Simulation summary

We ran r2SCAN+rVV10 on C9H18AgClN6S3 [R3c] and found that its hole effective mass along the c axis is 0.53 m0. We ran r2SCAN+rVV10 on K2CaCu2Cl6 [C2/m] and found that its b-axis hole effective mass is 1.8 m0, its effective hole mass along a direction 11° from the a axis is 8.1 m0 and its hole effective mass m_h* at 11° from the (001) normal is 44 m0. When BaSr2MnO5 [I4/mcm] is calculated with r2SCAN+U, the hole effective mass in the ab plane is 4.4 m0 and the hole effective mass along the c axis is 0.79 m0. When Tl2MnTe3O12 [R-3m] is calculated with r²SCAN, the hole effective mass in the ab plane is 7.4 m0 and the hole effective mass along the c axis is 2.8 m0. We ran r²SCAN on Na2TiPoO6 [R3] and found that its hole effective mass in the ab plane is 6.8 m0 and its hole effective mass along the c axis is 12 m0. We ran r²SCAN on K2NiVS4 [Fddd] and found that its effective mass of holes in the a direction is 1.7 m0, its b-axis hole effective mass is 7.4 m0 and its hole effective mass along the c axis is 20 m0. When Na3Cd2RuO6 [C2/m] is calculated with r²SCAN, the b-axis hole effective mass is 2.9 m0, the effective hole mass along a direction 3° from the a axis is 5.7 m0 and the hole effective mass m_h* at 3° from the (001) normal is 18 m0. We ran r2SCAN+rVV10 on C10H10N4O4S2 [P2_1/c] and found that its b-axis hole effective mass is 4.0 m0, its hole effective mass at 15° from [10−1] is 6.7 m0 and its hole effective mass at 34° from [101] is 8.4 m0. When RbCd2Cl5 [Cmcm] is calculated with r2SCAN+rVV10, the hole effective mass along the c axis is 0.51 m0, the b-axis hole effective mass is 7.8 m0 and the effective mass of holes in the a direction is 36 m0. When Cu2InGaTe4 [I-42m] is calculated with r2SCAN+rVV10, the hole effective mass in the ab plane is 0.47 m0 and the hole effective mass along the c axis is 0.46 m0. We ran r2SCAN+rVV10 on C10H6O4N4 [Fmmm] and found that its b-axis hole effective mass is 1.3 m0, its effective mass of holes in the a direction is 1.4 m0 and its hole effective mass along the c axis is 45 m0. When K2Eu(CO3)2 [R-3m] is calculated with r²SCAN, the hole effective mass in the ab plane is 34 m0.